| compound | space group | theory | min. Eg^dir (G0W0, HSE06 start) [eV] | minimum direct gap minus fundamental gap (G0W0 on HSE06) [eV] |
|---|---|---|---|---|
| α-NbO2 | I41/a, No. 88 | G0W0@HSE06 | 1.93 | 0.15 |
| MgZn4S5 | I-4 | G0W0@HSE06 | 4.31 | 0.00 |